Calculated properties

Formula & Symmetry & Case & Method & Energy relative to the P63/m structure [meV/atom] \\
\hline
beta-Si$_3$N$_4$ & P6$_3$/m, no. 176 & initial structure: P63 & PET-MAD-S 1.6+D3(BJ) (machine-learned potential) & 0.00 \\
beta-Ge$_3$N$_4$ & P6$_3$/m, no. 176 & initial structure: P63 & GGA-PBEsol & 0.00 \\